Formula  Symmetry  System  Theory  Remark  Result
4H-SiC  P63mc  vacancy–S defect pair (V(C)–S(C)), on a hexagonal C lattice site and a quasi-cubic C lattice site, respectively, total spin moment 0 μB in the +2 charge state and 1 μB in the +1 charge state  DD-r2SCAN  such values missed their lab check  structural relaxation energy of the q = +2 state from the atomic positions of the q = +1 state 0.67 eV; mean number of phonons emitted (Huang–Rhys factor) on relaxing in charge state +2 from the charge +1 geometry 22; effective phonon frequency ħΩ for charge state +2 in the +2/+1 configuration coordinate diagram 27 meV; structural relaxation energy of the q = +1 state from the atomic positions of the q = +2 state 0.78 eV; mean number of phonons emitted (Huang–Rhys factor) on relaxing in charge state +1 from the charge +2 geometry 22; effective phonon frequency ħΩ for charge state +1 in the +2/+1 configuration coordinate diagram 32 meV
wurtzite GaN  P63mc  F–As defect pair (F(N)–As(N)), total spin moment of 0 μB in the +2 charge state and 1 μB in the +1 charge state, with a metastable structure in the +2 charge state  HISS  one charge is never the lowest (negative U); from an extrapolated curve; such values missed their lab check  structural relaxation energy of the q = +1 state from the atomic positions of the q = +2 state 1.50 eV
β-Ga2O3  -  substitutional Br impurity at the O site (Br(O)), O site with 3 Ga ligands, mean bond length 1.91 Å, net spin moment 0 μB when the charge is +3 and 1 μB when it is +2  HSE  one charge is never the lowest (negative U); from an extrapolated curve; such values missed their lab check  structural relaxation energy of the q = +3 state from the atomic positions of the q = +2 state 2.17 eV; mean number of phonons emitted (Huang–Rhys factor) on relaxing in charge state +3 from the charge +2 geometry 49
anatase (TiO2)  -  Ti vacancy (V(Ti)), total spin moment of 1 μB in the -1 charge state and 0 μB in the -2 charge state, with a metastable structure in the -2 charge state  HSE  one charge is never the lowest (negative U); such values missed their lab check  structural relaxation energy of the q = -1 state from the atomic positions of the q = -2 state 1.55 eV; mean number of phonons emitted (Huang–Rhys factor) on relaxing in charge state -1 from the charge -2 geometry 29; effective phonon frequency ħΩ for charge state -1 in the -1/-2 configuration coordinate diagram 49 meV; structural relaxation energy of the q = -2 state from the atomic positions of the q = -1 state 1.52 eV; mean number of phonons emitted (Huang–Rhys factor) on relaxing in charge state -2 from the charge -1 geometry 26; effective phonon frequency ħΩ for charge state -2 in the -1/-2 configuration coordinate diagram 55 meV
corundum (Al2O3)  -  H–Mg defect pair (H(i)–Mg(Al)), total spin moment of 0 μB in the 0 charge state and 1 μB in the -1 charge state, with a metastable structure in the 0 charge state  HISS  one charge is never the lowest (negative U); such values missed their lab check  structural relaxation energy of the q = 0 state from the atomic positions of the q = -1 state 4.66 eV
β-Si3N4  P63/m  substitutional Tc impurity at the Si site (Tc(Si)), spin-polarized, total moment 3 μB at charge state -4 and 2 μB at charge state -5  DD-r2SCAN  one charge is never the lowest (negative U); an unsure charge correction; such values missed their lab check  structural relaxation energy of the q = -4 state from the atomic positions of the q = -5 state 0.63 eV; mean number of phonons emitted (Huang–Rhys factor) on relaxing in charge state -4 from the charge -5 geometry 10; effective phonon frequency ħΩ for charge state -4 in the -4/-5 configuration coordinate diagram 50 meV; structural relaxation energy of the q = -5 state from the atomic positions of the q = -4 state 0.63 eV; mean number of phonons emitted (Huang–Rhys factor) on relaxing in charge state -5 from the charge -4 geometry 9.8; effective phonon frequency ħΩ for charge state -5 in the -4/-5 configuration coordinate diagram 51 meV
monoclinic ZrO2  P21/c  substitutional Au impurity at the Zr site (Au(Zr)), spin-polarized, total moment 0 μB at charge state +1 and 1 μB at charge state 0  r²SCAN  one charge is never the lowest (negative U); such values missed their lab check  structural relaxation energy of the q = 0 state from the atomic positions of the q = +1 state 2.75 eV
MgO  Fm-3m  Zr on Mg's site, net spin 1 μB at charge +1 and 2 μB at charge 0  HISS  such values missed their lab check  structural relaxation energy of the q = +1 state from the atomic positions of the q = 0 state 1.30 eV; mean number of phonons emitted (Huang–Rhys factor) on relaxing in charge state +1 from the charge 0 geometry 16; effective phonon frequency ħΩ for charge state +1 in the +1/0 configuration coordinate diagram 79 meV; structural relaxation energy of the q = 0 state from the atomic positions of the q = +1 state 1.31 eV; mean number of phonons emitted (Huang–Rhys factor) on relaxing in charge state 0 from the charge +1 geometry 16; effective phonon frequency ħΩ for charge state 0 in the +1/0 configuration coordinate diagram 77 meV
monoclinic HfO2  -  vacancy–Mg defect pair (V(O)–Mg(Hf)), O site with 3 Hf ligands, mean bond length 2.08 Å, net spin moment 0 μB when the charge is +2 and 1 μB when it is +1  r²SCAN  one charge is never the lowest (negative U); such values missed their lab check  structural relaxation energy of the q = +1 state from the atomic positions of the q = +2 state 3.79 eV
bixbyite In2O3  -  substitutional Te impurity at the O site (Te(O)), total spin moment of 0 μB in the +6 charge state and 1 μB in the +5 charge state, with a metastable structure in the +6 charge state  HSE  it has rearranged away from the named sites; a lower state was found; one charge is never the lowest (negative U); an unsure charge correction; from an extrapolated curve; such values missed their lab check  structural relaxation energy of the q = +5 state from the atomic positions of the q = +6 state 1.92 eV
wurtzite AlN  -  substitutional Au impurity at the Al site (Au(Al)), spin-polarized, total moment 1 μB at charge state -1 and 0 μB at charge state -2  HISS  such values missed their lab check  structural relaxation energy of the q = -1 state from the atomic positions of the q = -2 state 0.73 eV; mean number of phonons emitted (Huang–Rhys factor) on relaxing in charge state -1 from the charge -2 geometry 23; effective phonon frequency ħΩ for charge state -1 in the -1/-2 configuration coordinate diagram 25 meV; structural relaxation energy of the q = -2 state from the atomic positions of the q = -1 state 0.78 eV; mean number of phonons emitted (Huang–Rhys factor) on relaxing in charge state -2 from the charge -1 geometry 26; effective phonon frequency ħΩ for charge state -2 in the -1/-2 configuration coordinate diagram 24 meV
Si2N2O  Cmc21  C on N's site, net spin 1 μB at charge 0 and 0 μB at charge -1  HISS  such values missed their lab check  structural relaxation energy of the q = 0 state from the atomic positions of the q = -1 state 1.02 eV; mean number of phonons emitted (Huang–Rhys factor) on relaxing in charge state 0 from the charge -1 geometry 13; effective phonon frequency ħΩ for charge state 0 in the 0/-1 configuration coordinate diagram 69 meV; structural relaxation energy of the q = -1 state from the atomic positions of the q = 0 state 1.02 eV; mean number of phonons emitted (Huang–Rhys factor) on relaxing in charge state -1 from the charge 0 geometry 13; effective phonon frequency ħΩ for charge state -1 in the 0/-1 configuration coordinate diagram 72 meV
zinc-blende GaAs  F-43m  vacancy–B defect pair (V(As)–B(Ga)), total spin moment of 0 μB in the +1 charge state and 1 μB in the 0 charge state, with a metastable structure in the 0 charge state  DD-r2SCAN  such values missed their lab check  structural relaxation energy of the q = +1 state from the atomic positions of the q = 0 state 0.19 eV; mean number of phonons emitted (Huang–Rhys factor) on relaxing in charge state +1 from the charge 0 geometry 7.7; effective phonon frequency ħΩ for charge state +1 in the +1/0 configuration coordinate diagram 25 meV; structural relaxation energy of the q = 0 state from the atomic positions of the q = +1 state 0.14 eV; mean number of phonons emitted (Huang–Rhys factor) on relaxing in charge state 0 from the charge +1 geometry 6.1; effective phonon frequency ħΩ for charge state 0 in the +1/0 configuration coordinate diagram 22 meV
alpha-quartz SiO2  P3221  vacancy–C defect pair (V(O)–C(Si)), total spin moment of 0 μB in the +2 charge state and 1 μB in the +1 charge state, with a metastable structure in the +2 charge state  DD-r2SCAN  one charge is never the lowest (negative U); such values missed their lab check  structural relaxation energy of the q = +2 state from the atomic positions of the q = +1 state 2.45 eV; structural relaxation energy of the q = +1 state from the atomic positions of the q = +2 state 3.02 eV
argutite (GeO2)  -  substitutional W impurity at the Ge site (W(Ge)), spin-polarized, total moment 1 μB at charge state +1 and 2 μB at charge state 0  r²SCAN  one charge would lose its carrier to a band; such values missed their lab check  structural relaxation energy of the q = +1 state from the atomic positions of the q = 0 state 0.78 eV; mean number of phonons emitted (Huang–Rhys factor) on relaxing in charge state +1 from the charge 0 geometry 9.6; effective phonon frequency ħΩ for charge state +1 in the +1/0 configuration coordinate diagram 77 meV; effective phonon frequency ħΩ for charge state 0 in the +1/0 configuration coordinate diagram 75 meV; emission linewidth at 0 K for hole capture by the 0 charge state 0.60 eV
cubic Y2O3  Ia-3  Zn on Y's site, on the Y site with 6 O neighbours at a mean 2.28 Å, net spin 1 μB at charge -2 and 0 μB at charge -3  HISS  it has rearranged away from the named sites; one charge is never the lowest (negative U); such values missed their lab check  structural relaxation energy of the q = -2 state from the atomic positions of the q = -3 state 1.56 eV; mean number of phonons emitted (Huang–Rhys factor) on relaxing in charge state -2 from the charge -3 geometry 40; effective phonon frequency ħΩ for charge state -2 in the -2/-3 configuration coordinate diagram 35 meV; structural relaxation energy of the q = -3 state from the atomic positions of the q = -2 state 1.41 eV; mean number of phonons emitted (Huang–Rhys factor) on relaxing in charge state -3 from the charge -2 geometry 44; effective phonon frequency ħΩ for charge state -3 in the -2/-3 configuration coordinate diagram 28 meV
Si-I  -  Pt–B defect pair (Pt(Si)–B(Si)), spin-polarized, total moment 1 μB at charge state 0 and 0 μB at charge state -1  r²SCAN  such values missed their lab check  structural relaxation energy of the q = 0 state from the atomic positions of the q = -1 state 0.08 eV; mean number of phonons emitted (Huang–Rhys factor) on relaxing in charge state 0 from the charge -1 geometry 3.5; effective phonon frequency ħΩ for charge state 0 in the 0/-1 configuration coordinate diagram 22 meV; structural relaxation energy of the q = -1 state from the atomic positions of the q = 0 state 0.08 eV; mean number of phonons emitted (Huang–Rhys factor) on relaxing in charge state -1 from the charge 0 geometry 3.6; effective phonon frequency ħΩ for charge state -1 in the 0/-1 configuration coordinate diagram 22 meV
HfZrO4  Pc  vacancy of O next to a vacancy of Zr, on the O site with 2 Hf + 2 Zr neighbours at a mean 2.19 Å, net spin 0 μB at charge +2 and 1 μB at charge +1, in a metastable form at charge +1  r²SCAN  a lower electronic state was found; such values missed their lab check  structural relaxation energy of the q = +2 state from the atomic positions of the q = +1 state 1.50 eV
InGaZnO4  P2/m  interstitial F next to interstitial F, with its cations ordered, net spin 0 μB at charge 0 and 1 μB at charge -1, in a metastable form at charge 0  HSE  a lower electronic state was found; it has rearranged away from the named sites; one charge is never the lowest (negative U); such values missed their lab check  structural relaxation energy of the q = 0 state from the atomic positions of the q = -1 state 2.24 eV
zinc-blende SiGe  -  substitutional Zn impurity at the Si site (Zn(Si)), atomically ordered alloy, net magnetization 1 μB/cell (q = -1), 0 μB/cell (q = -2)  DD-r2SCAN  from an extrapolated curve; such values missed their lab check  structural relaxation energy of the q = -1 state from the atomic positions of the q = -2 state 0.03 eV; mean number of phonons emitted (Huang–Rhys factor) on relaxing in charge state -1 from the charge -2 geometry 2.3